Task: estimate the r2SCAN+rVV10 result for Pt₂Br₃F₅ [P2/c, no. 13].
Answer: computed least direct gap 1.34 eV and computed band gap with spin-orbit coupling 1.25 eV

Task: estimate the DFT-HSE06 result for BaAl₂C₂ [P2₁/m, no. 11].
Answer: computed least direct gap 1.26 eV and computed band gap with spin-orbit coupling 1.18 eV